Simulation summary

With DFT-r2SCAN, we obtain for an In atom (bonded to 6 O at 2.07 to 2.34 Å) (the lower in coupling of 2 such) in In₂O₃ with an amorphous structure (defect-free quenched configuration #1) (remark: such values missed their lab check, which had only other elements; a learned potential made the glass) a ¹¹⁵In C_Q of -142 MHz and an EFG tensor asymmetry of 0.33.